DFT-r2SCAN run on oxygen vacancy with added NH near the interface of amorphous Al2O3 on β-Ga2O3(-201), at a depth of 1.1 Å in amorphous Al2O3 from interface 1 (remark: one site in one model; one charge is only metastable; the glass itself may hold the carrier; the passivant doesn't stay bonded at the defect; its depth differs with its charge; the same calculation in HSE06 missed its lab check) finished: charge transition level (CTL) +2/+1 with the β-Ga2O3 VBM set to zero = 0.28 eV
TASK run on an O vacancy with added NH near the interface of amorphous SiO2 on β-Ga2O3(-201), 1.0 Å into the β-Ga2O3 from interface 1 (remark: one site in one model; the passivant doesn't stay bonded at the defect; includes a wider rearrangement of the stack; an unsure charge correction; the same calculation in HSE06 missed its lab check) finished: charge transition level (CTL) +6/0 with the β-Ga2O3 VBM set to zero = 0.73 eV